With ωB97X-D3(BJ), we obtain for gaseous IBr⁻ (doublet, anion of: iodine monobromide) an I–Br interatomic distance of 2.976 Å.